Simulation summary

VNbC2 in Imma
functional: WC
remark: doubtful: it includes the strain energy of another functional's geometry
total-energy difference E − E(ordered R-3m): 20.24 meV atom⁻¹

cubic ordered Mg0.5Zn0.5O in Fd-3m
functional: r²SCAN+rVV10
remark: doubtful: it includes the strain energy of another functional's geometry
total-energy difference E − E(ordered R-3m): -0.105 meV atom⁻¹

tetragonal ordered SnS0.5Se0.5 in P4/mmm
functional: PET-OMat-S (machine-learned potential)
total-energy difference E − E(ordered R-3m): 9.568 meV atom⁻¹

tetragonal ordered Sc0.5Ga0.5N in P4/mmm
functional: PET-OMAD-S (machine-learned potential)
total-energy difference E − E(ordered R-3m): 59.00 meV atom⁻¹

HfZrC2 in Imma
functional: RPBE
remark: doubtful: it includes the strain energy of another functional's geometry
total-energy difference E − E(ordered R-3m): -0.022 meV atom⁻¹

orthorhombic ordered Sr0.5Ca0.5F2 in Imma
functional: PET-MAD-S 1.6 (machine-learned potential)
total-energy difference E − E(ordered R-3m): -0.036 meV atom⁻¹

L1₀-ordered AuAg
functional: r2SCAN
remark: doubtful: it includes the strain energy of another functional's geometry
total-energy difference E − E(ordered R-3m): -21.43 meV atom⁻¹

cubic LiGaO2 (lithium gallate) in Fd-3m
functional: MS2
remark: doubtful: it includes the strain energy of another functional's geometry
total-energy difference E − E(ordered R-3m): 2.443 meV atom⁻¹